According to DFT (r2SCAN), an O atom (bonded to 1 In, 1 Ga and 1 Zn; 3.30 Å from the defect) at an O vacancy holding one H (charge -1; as H on metal; the missing O was bonded to 2 In, 1 Ga and 1 Zn; nearest metals In at 1.3 Å, In at 2.1 Å, Ga at 2.3 Å, Zn at 2.7 Å and Ga at 3.4 Å) in a-InGaZnO$_4$ model prepared by cooling at 3 K/ps (remark: not checked against measurements; a learned potential made the glass; metals trap two of the electrons, and in HSE06 such forms are almost never as stable as charge +1; without the cell's charged background, about 0.2 eV higher per unit of positive charge; with the core hole its sign may differ) has an initial-state O 1s binding-energy shift (relative to its element's mean in the defect-free film) of -0.10 eV and an initial-state O 1s binding-energy shift (relative to the same atom without the defect) of -0.15 eV.